Calculated properties

r2SCAN+rVV10 run on Hf2AlN MAX phase in P63/mmc finished: modulus of rigidity (G) = 122 GPa, modulus of elasticity = 295 GPa